SiO₂(101) (α-cristobalite, 4.9 single silanols/nm²), reaction La-O-H* + Sn(NMe2)4 → La-O-Sn(NMe2)3* + HNMe2 (next cycle's ligand exchange; following O-H* + LaCp3 → O-La(C5H5)2* + CpH and then O-La(C5H5)2* + H2O → O-La(C5H5)(OH)* + CpH and then O-La(C5H5)(OH)* + H2O → O-La(OH)2* + CpH; the grafted La is bonded to two O and two OH of the surface), 1.63 nm² cell | r2SCAN+rVV10 (remark: the reference surface relaxed to a lower form; the starting fragment isn't quite the equation's) | newly formed Sn–O bond distance in the final state: 2.02 Å